First-principles data

Crystal	System	Theory	Remark	log10(equilibrium coverage) of the molecularly adsorbed species at 250 °C, as a fraction of sites and with reactions neglected
bare Ru(0001)	(cyclopentadienyl)tris(dimethylamido)hafnium adsorbed on a full inhibitor layer of CF3COOH (bound by CF3COOH → C2O2F3* + ½ H2; 6.3 per nm²), 1.57 nm² cell, gas at 10 Pa	transition-state theory on rev-vdW-DF2//r2SCAN+rVV10	not checked against measurements; the adsorbed precursor is ionized, so this holds only at about one per cell; with estimated vibrations	-8.7